DFT results

| compound | theory | result |
|---|---|---|
| GdSb(100) deposited on HgCdTe2(001) [zincblende (100)] | r²SCAN+rVV10 | shortest distance across 3.07 Å; interface dipole -0.460 eV |
| AgIn5Se8(001) deposited on cubic C(100) | r²SCAN+rVV10 | shortest distance across 1.78 Å |
| SrHg(100) deposited on Cu2ZnSnS4(100) | r²SCAN+rVV10 | shortest distance across 2.85 Å; interface dipole -1.47 eV |
| ScPd3(111) deposited on Sr3V2O8(0001) | r²SCAN+rVV10 | shortest distance across 2.33 Å; interface dipole 3.73 eV |
| I-4 ZnGa2Se4(100) on Fd-3m C(100) | r²SCAN+rVV10 | shortest distance across 2.01 Å |
| Mo2N(001) deposited on ZnAl2Te4(100) | r²SCAN+rVV10 | shortest distance across 2.70 Å; interface dipole -1.57 eV |
| Ac2O3(0001) deposited on SiO2(001) (I-42d) | r²SCAN+rVV10 | shortest distance across 1.60 Å; interface dipole -3.89 eV |
| Cu(100) deposited on CuGaSe2(103), coincidence cell 2 | r²SCAN+rVV10 | shortest distance across 2.40 Å; interface dipole -0.252 eV |
| Ag(111) deposited on BaMg2P2(10-11), coincidence cell 4 | r²SCAN+rVV10 | shortest distance across 2.67 Å; interface dipole 1.72 eV |
| RuAl(100) deposited on NiO(100) | r²SCAN+rVV10 | shortest distance across 1.86 Å; interface dipole 0.107 eV |
| Ni3Se2(11-20) deposited on ScAlCO(01-12), coincidence cell 2 | r²SCAN+rVV10 | shortest distance across 1.89 Å; interface dipole 1.38 eV |
| Nb(111) deposited on SrIn2P2(0001) | r²SCAN+rVV10 | shortest distance across 2.77 Å; interface dipole -0.286 eV |
| Cu2SnTe3(101) deposited on CaMg2Bi2(0001) | r²SCAN+rVV10 | shortest distance across 2.59 Å; interface dipole 0.777 eV |
| Pm-3m VIr3(100) on Cmce Bi2TeO6(010) | r²SCAN+rVV10 | shortest distance across 1.77 Å; interface dipole -0.156 eV |
| Nb4AlC3(0001) deposited on BiNbO4(010) | r²SCAN+rVV10 | shortest distance across 1.76 Å; interface dipole 2.46 eV |
| TaN(10-10) (P-6m2) deposited on Ba3In2O6(001) | r²SCAN+rVV10 | shortest distance across 1.99 Å; interface dipole 2.85 eV |